Calculated properties

compound & space group & method & nearest-neighbour bond length d(Cu–Ga) [Å] & nearest-neighbour bond length d(Ir–Ga) [Å] & nearest-neighbour bond length d(La–Ga) [Å] \\
\hline
tetragonal LaIrCuGa2 & P4/nmm, no. 129 & DFT-r2SCAN & 2.49 & 2.49 & 3.25 \\